Calculated properties

With RPBE//rev-vdW-DF2, we obtain for SiHCl3 adsorbed on Si-terminated C54-TiSi2(111) precovered with 5.9 I per nm² (1.36 nm² cell) (remark: the same calculation in rev-vdW-DF2 missed its lab check on clean surfaces; the layer has a lower arrangement that the search missed) an adsorbate binding energy (negative = attractive) of 0.41 eV.
Calculations on N2O(ads) on Mo(110) with an initial EtCp coverage of 2.3 per nm² (simulation cell of 1.75 nm² in the surface plane) with optB88-vdW//rev-vdW-DF2 (remark: the same calculation in rev-vdW-DF2 missed its lab check on clean surfaces; an adsorbed state may be short-lived; it may split as it lands) yield an adsorbate binding energy (negative = attractive) of -3.27 eV.
With r2SCAN+rVV10//rev-vdW-DF2, we obtain for HI adsorbed on the Ru(0001) surface precovered with 2.0 × 10^14 CH2CHCHCH2/cm² (simulation cell of 1.02 nm² in the surface plane) (remark: the same calculation in rev-vdW-DF2 missed its lab check on clean surfaces) an adsorbate binding energy (negative = attractive) of -0.81 eV.
With ωB97M-V//r2SCAN+rVV10, we obtain for adsorbed Mo(CO)6 on a fluorinated wz-ZnO (10-10) surface carrying 11.9 F atoms per nm² (molecular adsorption, coverage 0.75 nm⁻²) (remark: not checked against measurements; the surface is metastable, as it has a lower form) an electronic adsorption energy ΔE_ads, exothermic negative of -0.73 eV.
Calculations on AlClF2 on aluminum-terminated D0₂₃-structured ZrAl3(110) with RPBE//rev-vdW-DF2 (remark: the same calculation in rev-vdW-DF2 missed its lab check) yield an adsorbate binding energy (negative = attractive) of -1.68 eV and an energy of formation from Al(s), HCl(g), HF(g) and H2(g) of -4.99 eV.
Calculations on CH3C(CH3)NH(ads) on Ni2Al3(10-11) with Al termination with r2SCAN+rVV10//rev-vdW-DF2 (remark: the same calculation in rev-vdW-DF2 missed its lab check) yield an adsorbate binding energy (negative = attractive) of -2.40 eV and a ΔE_f (vs. CH4(g), NH3(g), H2(g)) of 1.12 eV.
With RPBE//rev-vdW-DF2, we obtain for CH3 adsorption on CoSi(100) terminated by both Co and Si, bearing 1.9 preadsorbed ethylcyclopentadienyl ligands per nm² (simulation cell of 1.56 nm² in the surface plane) (remark: the same calculation in rev-vdW-DF2 missed its lab check on clean surfaces) an adsorbate binding energy (negative = attractive) of -1.75 eV.
Calculations on AlI3 adsorbed on Al-terminated θ-CuAl2(001) precovered with 1.1 iPr-amd per nm² (1.83 nm² cell, iPr-amd: N,N'-diisopropylacetamidinate) with RPBE//rev-vdW-DF2 (remark: the same calculation in rev-vdW-DF2 missed its lab check on clean surfaces; the surface itself rearranges) yield an adsorbate binding energy (negative = attractive) of -0.92 eV.
With HSE06-D3//r2SCAN+rVV10, we obtain for MeOH adsorbed on Ge(110), with one H on each top Ge atom (coverage 0.74 per nm², intact) (remark: not checked against measurements) an electronic adsorption energy ΔE_ads, exothermic negative of -0.22 eV.
With rev-vdW-DF2, we obtain for C2H2 adsorbed on Al/Co-terminated CoAl(110) precovered with 7.7 Al(CH3) per nm² (0.91 nm² cell) (remark: this method missed its lab check on clean surfaces) an adsorbate binding energy (negative = attractive) of -1.73 eV and an adsorption energy difference from the bare surface (positive if weaker) of 1.33 eV.
With r2SCAN+rVV10//rev-vdW-DF2, we obtain for Al(CH3CH(CH2)CH3)3 adsorbed on Al/Ni-terminated NiAl(110) precovered with 1.2 iPr-amd per nm² (1.64 nm² cell, iPr-amd: N,N'-diisopropylacetamidinate) (remark: the same calculation in rev-vdW-DF2 missed its lab check on clean surfaces; it may split as it lands) an adsorbate binding energy (negative = attractive) of -0.65 eV.
With RPBE-D3//r2SCAN+rVV10, we obtain for hexafluorobutadiene adsorbed on chlorinated rutile TiO2(110), with 2.6 terminal Cl and 2.6 bridging Cl per nm² (molecular adsorption, coverage 0.87 nm⁻²) (remark: not checked against measurements; depends on the slab's thickness) an electronic adsorption energy ΔE_ads, exothermic negative of -0.43 eV.
Calculations on Zr(NEtMe)4 adsorbed on hydroxylated rutile SnO2(110), with 4.7 terminal OH and 4.7 bridging OH per nm² (coverage 0.58 per nm², intact) with rev-vdW-DF2//r2SCAN+rVV10 (remark: not checked against measurements; the gap nearly closes, so it's sensitive to the cell and method; depends on the slab's thickness; at best metastable, as a reacted form is lower in r2SCAN+rVV10) yield an electronic adsorption energy ΔE_ads, exothermic negative of -1.10 eV.
With rev-vdW-DF2, we obtain for SiH3CH3/Si-terminated NbSi2(10-12) with an F precoverage of 16.3 nm⁻² (simulation cell of 1.53 nm² in the surface plane) (remark: this method missed its lab check on clean surfaces; the surface itself rearranges; it may split as it lands; the layer has a lower arrangement that the search missed; may include a further rebuilding of the surface) an adsorbate binding energy (negative = attractive) of -0.29 eV.
Calculations on GaEt3 adsorbed on bare θ-TaN(0001), ending in Ta (coverage 1.12 per nm², intact) with rev-vdW-DF2 (remark: the same calculation in r2SCAN+rVV10 missed its lab check; the surface is metastable, as it has a lower form; at best metastable, as a reacted form is lower in r2SCAN+rVV10) yield an electronic adsorption energy ΔE_ads, exothermic negative of -2.56 eV.
Calculations on SiMe3(NMe2) adsorbed on bare amorphous Al2O3 (coverage 0.90 per nm², intact) with rev-vdW-DF2//r2SCAN+rVV10 (remark: not checked against measurements; one small patch, and a learned potential made the glass; at best metastable, as a reacted form is lower in r2SCAN+rVV10) yield an electronic adsorption energy ΔE_ads, exothermic negative of -1.76 eV.
Calculations on Ru(CO)4 adsorbed on Al-terminated RuAl(100) precovered with 5.6 CH3 per nm² (1.07 nm² cell) with RPBE//rev-vdW-DF2 (remark: the same calculation in rev-vdW-DF2 missed its lab check on clean surfaces; the layer rearranges into a higher form than its reference, and a lower one may exist) yield an adsorbate binding energy (negative = attractive) of 0.57 eV.
Calculations on Si2H6 on PF3-covered, Si-terminated Mo3Si(110) (PF3 coverage 3.7 nm⁻²) (simulation cell of 1.35 nm² in the surface plane) with rev-vdW-DF2 (remark: this method missed its lab check on clean surfaces; the layer rearranges into a higher form than its reference, and a lower one may exist) yield an adsorbate binding energy (negative = attractive) of -0.93 eV.
With rev-vdW-DF2//r2SCAN+rVV10, we obtain for W(CO)6 adsorbed on hydroxylated m-HfO2(001), 7.6 bridging OH nm⁻² (molecular adsorption, coverage 0.95 nm⁻²) (remark: not checked against measurements) an electronic adsorption energy ΔE_ads, exothermic negative of -0.54 eV.
Calculations on H2 on GaN(0001) with the top Ga atoms 75% NH2- and 25% NH3-covered (molecular adsorption, coverage 0.95 nm⁻²) with r2SCAN+rVV10 (remark: not checked against measurements; the slab has an unscreened polarization field) yield an electronic adsorption energy ΔE_ads, exothermic negative of -0.05 eV.
Calculations on CH4 adsorbate on a bare diamond(100) slab, symmetric (2×1) dimer reconstruction (molecular adsorption, coverage 0.99 nm⁻²) with ωB97M-V//r2SCAN+rVV10 (remark: the same calculation in r2SCAN+rVV10 missed its lab check) yield an electronic adsorption energy ΔE_ads, exothermic negative of -0.19 eV.
Calculations on AlCl adsorbed on Rh(100) with r2SCAN+rVV10//rev-vdW-DF2 (remark: the same calculation in rev-vdW-DF2 missed its lab check) yield an adsorbate binding energy (negative = attractive) of -4.38 eV and a formation energy relative to Al(s), HCl(g) and H2(g) of -3.62 eV.
With rev-vdW-DF2//r2SCAN+rVV10, we obtain for aniline adsorbed on β-Si3N4(0001) with 6.0 Cl and 6.0 NH per nm² (molecular adsorption, coverage 0.67 nm⁻²) (remark: not checked against measurements) an electronic adsorption energy ΔE_ads, exothermic negative of -0.37 eV.
With r2SCAN+rVV10, we obtain for ruthenocene on a clean copper (110) surface (molecular adsorption, coverage 0.93 nm⁻²) (remark: this method missed its lab check; partly dissociated, with a bond stretched by over 18%) an electronic adsorption energy ΔE_ads, exothermic negative of -1.13 eV.
With optB88-vdW//rev-vdW-DF2, we obtain for Ir(C2H4)2(acac) adsorbed on Ir(111) precovered with 2.5 acac per nm² (1.61 nm² cell, acac: acetylacetonate) (remark: the same calculation in rev-vdW-DF2 missed its lab check on clean surfaces) an adsorbate binding energy (negative = attractive) of -1.17 eV.
With rev-vdW-DF2//r2SCAN+rVV10, we obtain for NH2 on hydroxylated SrO-terminated tetragonal SrTiO3(001) with 3.3 μ2-OH (Sr–OH–Sr) and 3.3 lattice OH per nm² (molecular adsorption, coverage 0.83 nm⁻²) (remark: not checked against measurements; the real surface's reconstruction is left out; the surface is metastable, as it has a lower form) an electronic adsorption energy ΔE_ads, exothermic negative of -0.75 eV.
Calculations on SiMe3(OMe) adsorbed on Si(111), with one H on each top Si atom (molecular adsorption, coverage 0.87 nm⁻²) with RPBE-D3//r2SCAN+rVV10 (remark: not checked against measurements) yield an electronic adsorption energy ΔE_ads, exothermic negative of -0.33 eV.
With RPBE//rev-vdW-DF2, we obtain for Al(CH3)2Cl on Al/Sc-terminated Al3Sc(111) with preadsorbed acac (2.5 nm⁻²) (2.03 nm² cell, acac: acetylacetonate) (remark: the same calculation in rev-vdW-DF2 missed its lab check on clean surfaces) an adsorbate binding energy (negative = attractive) of -0.81 eV.
Calculations on Hf(NMe2)4 adsorbed on TiN(111), with a full layer of F in the places of the next N (molecular adsorption, coverage 1.08 nm⁻²) with vdW-DF2 (remark: not checked against measurements; an idealized termination) yield an electronic adsorption energy ΔE_ads, exothermic negative of -0.68 eV.
With optB88-vdW//rev-vdW-DF2, we obtain for SiH3Cl adsorbed on the silicon-terminated (112) face of tetragonal MoSi2 already covered with 16.9 fluorine atoms per square nanometer (simulation cell of 1.24 nm² in the surface plane) (remark: the same calculation in rev-vdW-DF2 missed its lab check on clean surfaces; the surface itself rearranges; the layer has a lower arrangement that the search missed; may include a further rebuilding of the surface) an adsorbate binding energy (negative = attractive) of -0.44 eV and an adsorption energy difference from the bare surface (positive if weaker) of -0.04 eV.
Calculations on RuF5 adsorbed on Ru/Si-terminated CsCl-type RuSi(110) precovered with 14.4 Si per nm² (simulation cell of 0.97 nm² in the surface plane) with optB88-vdW//rev-vdW-DF2 (remark: the same calculation in rev-vdW-DF2 missed its lab check on clean surfaces; an adsorbed state may be short-lived; it may split as it lands) yield an adsorbate binding energy (negative = attractive) of -5.56 eV.
Calculations on CH3CH2NH2 adsorbed on Co/Si-terminated CoSi2(110) with rev-vdW-DF2 (remark: this method missed its lab check) yield an adsorbate binding energy (negative = attractive) of -1.26 eV and a ΔE_f (vs. CH4(g), NH3(g), H2(g)) of 0.32 eV.